DFT results

1. HCl on an amorphous Si2N2O substrate functionalized with NH2 (1.7/nm²), OH (3.4/nm²) and NH (3.4/nm²), coverage 0.85 per nm², intact: ωB97M-V//r²SCAN+rVV10 (remark: not checked against measurements; one small patch, and a learned potential made the glass; the surface is metastable, as it has a lower form; at best metastable, as a reacted form is lower in r2SCAN+rVV10) energy of adsorption, negative when adsorption is favorable -0.45 eV
2. SiH2I2/fluorinated m-ZrO2(-111) (18.0 F nm⁻²), coverage 0.75 per nm², intact: RPBE-D3//r²SCAN+rVV10 (remark: not checked against measurements; the surface is metastable, as it has a lower form) energy of adsorption, negative when adsorption is favorable -0.44 eV